First-principles data

Q: What does HSE06 hybrid DFT give for a Si vacancy near the interface of SiO2 on Si0.75Ge0.25(001) strained to Si (5.0 Å into the Si0.75Ge0.25 from interface 1, at a site bonded to 1 Ge + 3 Si) (remark: one site in one model; this method missed its lab check)?
A: The A_iso(29Si) of the atom with the highest spin population, q = +1 is -264.0 MHz.

Task: estimate the HSE06 hybrid DFT result for V_C near the interface in SiO2/4H-SiC model 3, with SiO2 on both polar faces (5.8 Å from interface 2 toward the 4H-SiC bulk, C face (000-1) of 4H-SiC in contact with SiO2, Si-coordinated site, CN = 4) (remark: one site in one model; this method missed its lab check).
Answer: A_iso(29Si) of the atom with the highest spin population, q = -1 -366.2 MHz

Q: What does HSE06 hybrid DFT give for a Si vacancy near the Si3N4/Si(001) interface (depth 2.5 Å in Si (interface 1), site coordinated by 4 Si) (remark: one site in one model; the carrier is trapped on other atoms nearby; its rebonding leaves an atom further out short of a bond; this method missed its lab check)?
A: The A_iso(29Si) of the atom with the highest spin population, q = -1 is -470.3 MHz.

Q: What does HSE06 hybrid DFT give for an N vacancy near the interface of Si3N4 on polar GaN surfaces (2.2 Å from the N-face GaN (000-1) interface (interface 2) into the amorphous Si3N4, bonded to 3 Si) (remark: one site in one model; this method missed its lab check)?
A: The A_iso(29Si) of the atom with the highest spin population, q = 0 is -575.5 MHz.

Task: estimate the HSE06 hybrid DFT result for an interstitial H atom near the interface of a HfO2 layer on Si(001) (0.1 Å into the amorphous HfO2 from interface 2, the lower (001) face of Si against HfO2, bonded to 2 Si at charge +1, bonded to 1 Si at charge -1) (remark: one site in one model; its rebonding leaves an atom further out short of a bond; this method missed its lab check).
Answer: A_iso(29Si) of the atom with the highest spin population, q = 0 -246.9 MHz

Q: What does HSE06 hybrid DFT give for an O vacancy with added H near the interface of SiO2 on Si(001) (0.5 Å into the amorphous SiO2 from interface 1) (remark: one site in one model; the passivant doesn't stay bonded at the defect; its rebonding leaves an atom further out short of a bond; this method missed its lab check)?
A: The A_iso(29Si) of the atom with the highest spin population, q = +2 is -583.5 MHz.

Task: estimate the HSE06 hybrid DFT result for an interstitial B atom near the interface of a Si4O5N2 layer on Si(001) (0.5 Å into the amorphous Si4O5N2 from interface 2, bonded to 1 O + 2 Si at charge +1, bonded to 1 N + 1 O + 1 Si at charge -1) (remark: one site in one model; this method missed its lab check).
Answer: A_iso(29Si) of the atom with the highest spin population, q = 0 -207.8 MHz

Q: What does HSE06 hybrid DFT give for a Si vacancy near the interface of HfO2/SiO2 on Si0.75Ge0.25(001) pseudomorphically strained to Si (3.1 Å into the Si0.75Ge0.25 from interface 4, the lower (001) face of Si0.75Ge0.25 against SiO2, site bonded to 2 Ge + 2 Si) (remark: one site in one model; this method missed its lab check)?
A: The A_iso(29Si) of the atom with the highest spin population, q = -1 is -377.7 MHz.

Task: estimate the HSE06 hybrid DFT result for a substitutional O at the N dangling-bond site (two Si back-bonds) close to the interface of Si2N2O and Si(001) (a-Si2N2O side of interface 1, d = 0.4 Å) (remark: one site in one model; this method missed its lab check).
Answer: A_iso(29Si) of the atom with the highest spin population, q = +1 -293.1 MHz

Q: What does HSE06 hybrid DFT give for oxygen vacancy with 2 incorporated hydrogen atoms near the interface of amorphous La2O3 on amorphous SiO2 (a-SiO2 side of interface 1, d = 6.0 Å) (remark: one site in one model; this method missed its lab check)?
A: The A_iso(29Si) of the atom with the highest spin population, q = +1 is -1340.2 MHz.